Within HSE, the Ta 4f7/2 core level of C40 TaSi2 in P6422 is found to have a binding energy EB (EF = 0) of 22.21 eV.
Within r²SCAN, the Co 2p core level of CoPd2Te2 in Ibam (reference: CoTe2, in space group 164) is found to have a binding energy EB (EF = 0) of 778.05 eV, a shift in binding energy of -0.01 eV, an initial-state CLS of 0.22 eV and a final-state part of the XPS binding energy shift of -0.22 eV.
Within r²SCAN, the Si(2p) photoemission peak of alpha-ThSi2-type LaSi2 (reference: silicon, in space group 227) is found to have a binding energy EB (EF = 0) of 98.95 eV, a shift in binding energy of 0.16 eV, an initial-state CLS of 0.67 eV and a final-state part of the XPS binding energy shift of -0.50 eV.
Within r²SCAN, the Te(3d) photoemission peak of 1T-HfTe2 in P-3m1, trigonal (reference: NiTe2, in space group 164) is found to have a binding energy EB (EF = 0) of 572.27 eV, a shift in binding energy of -0.35 eV, an initial-state CLS of -1.04 eV and a final-state part of the XPS binding energy shift of 0.69 eV.
The Mn(2p) photoemission peak of MnCu3 in Pm-3m, cubic (reference: ferromagnetic MnP, in space group 62) was studied in r²SCAN, where its binding energy EB (EF = 0) equals 638.90 eV, its shift in binding energy equals 0.20 eV, its initial-state CLS equals -0.28 eV and its final-state part of the XPS binding energy shift equals 0.49 eV.
The Ni(2p) photoemission peak of Ni3Al4 in Ia-3d, cubic (reference: NiAl, in space group 221) was studied in r²SCAN, where its binding energy EB (EF = 0) equals 853.12 eV, its shift in binding energy equals 0.32 eV, its initial-state CLS equals 0.30 eV and its final-state part of the XPS binding energy shift equals 0.02 eV.
The W(4f) photoemission peak of D03 Ta3W (reference: tungsten, in space group 229) was studied in r²SCAN, where its binding energy EB (EF = 0) equals 30.40 eV, its shift in binding energy equals -1.00 eV, its initial-state CLS equals -0.87 eV and its final-state part of the XPS binding energy shift equals -0.13 eV.
Within r²SCAN, the N(1s) photoemission peak of antiperovskite Sc3InN in Pm-3m, cubic (reference: TiN, in space group 225) is found to have a binding energy EB (EF = 0) of 396.73 eV, a shift in binding energy of -0.44 eV, an initial-state CLS of -0.48 eV and a final-state part of the XPS binding energy shift of 0.04 eV.
The N(1s) photoemission peak of Hf5N4 in R-3m, rhombohedral (reference: TiN, in space group 225) was studied in r²SCAN, where its binding energy EB (EF = 0) equals 397.71 eV, its shift in binding energy equals 0.54 eV, its initial-state CLS equals 0.43 eV and its final-state part of the XPS binding energy shift equals 0.11 eV.
Within HSE, the W(4f7/2) photoemission peak of W2C in P-31m, trigonal is found to have a binding energy EB (EF = 0) of 31.69 eV.
The Y(3d5/2) photoemission peak of Heusler YPd2Sb was studied in HSE, where its binding energy EB (EF = 0) equals 155.56 eV.
Within r²SCAN, the Bi(4f) photoemission peak of InBi in P4/nmm, tetragonal (reference: bismuth, in space group 166) is found to have a binding energy EB (EF = 0) of 156.45 eV, a shift in binding energy of -0.55 eV, an initial-state CLS of -0.30 eV and a final-state part of the XPS binding energy shift of -0.25 eV.
Within r²SCAN, the N(1s) photoemission peak of antiperovskite Fe3PdN (reference: TiN, in space group 225) is found to have a binding energy EB (EF = 0) of 397.60 eV, a shift in binding energy of 0.43 eV, an initial-state CLS of 0.50 eV and a final-state part of the XPS binding energy shift of -0.06 eV.
The Al(2p) photoemission peak of Zr3AlC2 MAX phase (reference: aluminium, in space group 225) was studied in r²SCAN, where its binding energy EB (EF = 0) equals 71.72 eV, its shift in binding energy equals -0.98 eV, its initial-state CLS equals -1.02 eV and its final-state part of the XPS binding energy shift equals 0.03 eV.
The In(3d) photoemission peak of Ni2In3 in P-3m1, trigonal (reference: indium, in space group 139) was studied in r²SCAN, where its binding energy EB (EF = 0) equals 443.79 eV, its shift in binding energy equals -0.11 eV, its initial-state CLS equals -0.19 eV and its final-state part of the XPS binding energy shift equals 0.09 eV.
The Ag(3d) photoemission peak of B11 TiAg (reference: silver, in space group 225) was studied in r²SCAN, where its binding energy EB (EF = 0) equals 368.62 eV, its shift in binding energy equals 0.32 eV, its initial-state CLS equals 0.39 eV and its final-state part of the XPS binding energy shift equals -0.07 eV.